O vacancy close to the o-HfO2(100)/a-SiO2 heterointerface, depth into orthorhombic HfO2 from interface 1: 0.7 Å by r2SCAN (remark: one site in one model; a lower state of another sort isn't counted; the same calculation in HSE06 missed its lab check) -> (+2/+1) charge transition level above the VBM of orthorhombic HfO2 3.59 eV
interstitial H near the interface of orthorhombic HfO2(100) on amorphous Al2O3, 6.3 Å into the orthorhombic HfO2 from interface 2, bonded to 1 O at charge +1, bonded to 2 Hf at charge -1 by HSE06 (remark: one site in one model; its depth differs with its charge; this method missed its lab check) -> (+1/-1) charge transition level above the VBM of orthorhombic HfO2 4.03 eV, depth of the (+1/-1) trap level below the conduction band edge of orthorhombic HfO2 2.00 eV, Et − Ev (+1/-1), a-Al2O3 3.46 eV, EC − Et (+1/-1, a-Al2O3) 1.97 eV